Simulation summary

## VCo4Ni3Si4 (Pm)
PBEsol results
mean distance d_avg of the 13 nearest atoms from the V site: 2.539 Å